Fr2RuO2F4 (C2/m) | r2SCAN | distance to the next valence band: 1.62 eV
SeI2 (Fd-3m) | r2SCAN+rVV10 | distance to the next valence band: 0.00 eV